AgNiF3 (Cmcm)
functional: DFT (r2SCAN)
ν of the most intense IR absorption: 344 cm^-1
band strength A of the most intense infrared absorption: 273 km/mol per formula unit
volume-normalized sum of all IR mode intensities: 16.18 km/mol per Å³
relative contribution of the strongest band to the total infrared intensity: 28 %
ω_max(Γ) without LO-TO splitting: 486 cm^-1